Q: What does LAK on r2SCAN geometries give for an O atom (bonded to 1 In, 1 Ga and 2 Zn; 3.19 Å from the defect) at an O vacancy (charge +2; the missing O was bonded to 1 In, 1 Ga and 1 Zn; nearest metals In at 2.5 Å, Zn at 2.7 Å, Ga at 2.8 Å, Zn at 3.0 Å and In at 3.1 Å) in a-InGaZnO4 (low density, 5.24 g/cc) (remark: such values missed their lab check; a learned potential made the glass; the sign means little, as η is near 1)?
A: The nuclear quadrupole coupling constant C_Q of ¹⁷O is 1.46 MHz.